Simulation summary

YTa$_{3}$O$_{6}$ (space group P6$_{3}$22) by r²SCAN → D$_{calc}$ 9.53 g cm⁻³, energy above the convex hull of competing phases 48 meV/atom, cohesive energy (E$_{coh}$) 7.47 eV per atom
SrNb$_{2}$N$_{4}$ (space group Pnma) by r²SCAN with the gap of HSE06, with independent particles → k (film, λ = 193 nm) 1.39, n$_{film}$(193 nm) 2.04
Mg3TeSe2 (space group P63/mmc), wavelength: 355, thickness: 2000, diameter: 80, bias: 5, gap: HSE06, bands: semilocal by AMSET (on r²SCAN's bands) → μ$_{e}$ in the photodiode 48.4 cm² V⁻¹ s⁻¹, hole drift mobility in the photodiode 49.0 cm² V⁻¹ s⁻¹
ScHf (space group P4/nmm) by r²SCAN+D4 → D$_{calc}$ 7.95 g cm⁻³, energy above the convex hull of competing phases 87 meV/atom, DOS(E$_{F}$) 1.04 per eV per atom
MgZr$_{4}$N$_{6}$ (space group P$\bar{1}$) by r²SCAN → bulk modulus B$_{0}$ 188 GPa
zirconium oxide (space group Pbcn) by r²SCAN → modulus of rigidity 63 GPa, elastic modulus (E) 164 GPa; vs observed: ZrO2 (monoclinic, P21/c): shear modulus 96.3 GPa (polycrystal, 298 K); ZrO2 (phase not stated): Young's modulus 190 GPa (298 K)
HgSn2As2 (space group R-3m) by r²SCAN+rVV10 → D$_{calc}$ 7.70 g cm⁻³, energy above the convex hull of competing phases 93 meV/atom, cohesive energy (E$_{coh}$) 2.74 eV per atom, DOS(E$_{F}$) 0.29 per eV per atom
Mg$_{3}$Te$_{2}$Se$_{2}$ (space group P2$_{1}$/c) by HSEsol → atomic volume 27.5 Å^3/atom
chalcopyrite magnesium silicon nitride (space group I$\bar{4}$2d) by r²SCAN+rVV10 → atomic volume 10.5 Å^3/atom
Fe$_{2}$CoAs$_{2}$P$_{4}$ (space group Pbca) by r²SCAN → D$_{calc}$ 6.10 g cm⁻³, energy above the convex hull of competing phases 50 meV/atom, cohesive energy (E$_{coh}$) 4.06 eV per atom
Ru$_{3}$OsSi$_{4}$ (space group R$\bar{3}$m) by r²SCAN → atomic volume 12.4 Å^3/atom
Zn$_{3}$GeP$_{2}$Se$_{2}$ (space group P$\bar{4}$m2) by r²SCAN+rVV10 → bulk modulus B$_{0}$ 77 GPa
ScMnNi$_{2}$ (space group P4/mmm) by r²SCAN → atomic volume 13.8 Å^3/atom
ZnSb2O6 (space group P42/mnm) by Slack's formula on r²SCAN's elastic constants → phonon thermal conductivity at T = 300 K (Slack model) 8.9 W/m-K
Ga$_{3}$Al$_{5}$O$_{12}$ (space group P1) by HSE06 → computed lowest direct bandgap 5.57 eV, energy above the convex hull of competing phases 7 meV/atom
(100) Dy$_{3}$PbB surface (space group Pm$\bar{3}$m) by PBEsol → E$_{surf}$ 1.18 J m-2